Simulation summary

| compound | space group | system | functional | remark | result |
|---|---|---|---|---|---|
| aluminum nitride | - | Ni(Al) center, charge 0, spin 3/2, about C3v symmetry, nucleus: N with 4 Al at 1.89 to 1.90 Å, 4.78 Å from the atom with the most spin, mean of 9 alike | r²SCAN on HSE06 geometries | in a test radical the isotropic part was over 25% off the all-electron value | a_iso(¹⁴N) 0.60 MHz; ¹⁴N dipolar HFCC A_dip (A∥ = A_iso + 2A_dip) 0.24 MHz |
| hexagonal boron nitride | - | Al(B)-Al(B), at the measured lattice, charge +1, spin 1/2, about C2 symmetry, nucleus: N with 2 B at 1.42 to 1.43 Å and 1 Al at 1.77 Å, 2.63 Å from the atom with the most spin, mean of 2 alike | PBEsol on HSE06 geometries | - | a_iso(¹⁴N) 8.39 MHz; ¹⁴N dipolar HFCC A_dip (A∥ = A_iso + 2A_dip) 6.16 MHz; quadrupolar coupling constant C_Q for nitrogen-14 -1.32 MHz; Voronoi spin population of the atom 0.113 electrons |
| beta-silicon nitride | - | Hg(Si) center, charge -1, spin 1/2, about Cs symmetry, nucleus: N with 2 Si at 1.68 to 1.69 Å and 1 Hg at 2.16 Å, with the most spin | r²SCAN on HSE06 geometries | in a test radical the isotropic part was over 25% off the all-electron value | a_iso(¹⁴N) 39.9 MHz; ¹⁴N dipolar HFCC A_dip (A∥ = A_iso + 2A_dip) 22.1 MHz |
| wurtzite GaN | P63mc | Ge on Ga's site next to Mn on Ga's site, charge +1, spin 2, about C1 symmetry, nucleus: N with 1 Mn at 1.92 Å and 3 Ga at 1.97 Å, 1.92 Å from the atom with the most spin | r²SCAN on HSE06 geometries | in a test radical the isotropic part was over 25% off the all-electron value | a_iso(¹⁴N) -2.39 MHz; ¹⁴N dipolar HFCC A_dip (A∥ = A_iso + 2A_dip) -1.55 MHz |
| sinoite (disilicon dinitride oxide) | - | F(O)-B(Si), charge -1, spin 1/2, about C1 symmetry, nucleus: N with 3 Si at 1.69 to 1.91 Å, 1.91 Å from the atom with the most spin | hybrid DFT (HSE06) | this charge is never the stable one | a_iso(¹⁴N) 78.6 MHz; ¹⁴N dipolar HFCC A_dip (A∥ = A_iso + 2A_dip) 4.43 MHz; quadrupolar coupling constant C_Q for nitrogen-14 -2.11 MHz; asymmetry parameter η 0.19; Voronoi spin population of the atom 0.117 electrons; site-projected net spin of s character (PAW sphere) 0.025 electrons |
| monoclinic HfO2 | P21/c | N on O's site next to Ta on Hf's site, charge -1, spin 1/2, on the O site with 4 Hf at a mean 2.20 Å, about C1 symmetry, nucleus: N with 3 Hf at 2.11 to 2.16 Å and 1 Ta at 2.12 Å, part of the defect, 2.12 Å from the atom with the most spin | DD-PBE0 on HSE06 geometries | - | a_iso(¹⁴N) -1.95 MHz; ¹⁴N dipolar HFCC A_dip (A∥ = A_iso + 2A_dip) 1.28 MHz; quadrupolar coupling constant C_Q for nitrogen-14 -0.72 MHz; Voronoi spin population of the atom 0.028 electrons |